With DD-PBE0 on HSE06 geometries, we obtain for Ag on a lattice site paired with a H interstitial in diamond cubic elemental silicon (charge +1, spin 1/2, about C1 symmetry, nucleus: Si with 4 Si at 2.35 to 2.36 Å, 3.75 Å from the atom with the most spin) (remark: the isotropic part lacks core polarization) a Fermi-contact hyperfine coupling a for silicon-29 of -17.6 MHz and a silicon-29 dipolar hyperfine coupling constant (A∥ − A_iso)/2 of -4.86 MHz.